Simulation summary

formula & space group & case & theory & remark & result & lab value \\
\hline
Pb4CI4 & I4/mmm, no. 139 & - & r²SCAN+rVV10 & - & DOS within ~0.2 eV of EF 0.323 states/eV per atom & - \\
NbTaAs2O10 & Pm, no. 6 & lattice parameters set to TaNbV2O10 values & PBEsol & doubtful: the gap is so narrow that the bands may be crossed or inverted & calculated lowest direct band-gap energy E_dir 0.877 eV & - \\
AlSb & F-43m, no. 216 & -3% equibiaxial strain in (001) & LDA & - & minimum optical phonon frequency ω_min at the Γ point (imaginary modes negative) 323.7 cm-1; average ε∞ 11.69; orientationally averaged refractive index in the long-wavelength limit 3.418 & unstrained AlSb (F-43m): refractive index 3.14 (long-wavelength electronic limit); unstrained AlSb (zincblende, F-43m): electronic permittivity 10.24 (from refractive index) \\
TiLa2O5 & Pnma, no. 62 & -1% equibiaxial strain in (010) & r²SCAN0 & - & calculated lowest direct band-gap energy E_dir 6.394 eV & - \\